Calculated properties

a free-standing (011) film of 4 cation layers cut from polar orthorhombic (Pmn21) HfO2, indexed on a 3.4 × 5.1 × 3.8 Å cell, bare, faces named by its polarization as cut / one-shot HSE06 on r2SCAN+rVV10 orbitals and geometries (remark: not checked against measurements) / energy of the crystal that it was cut from relative to the bulk monoclinic (P21/c) phase 136.2 meV per cation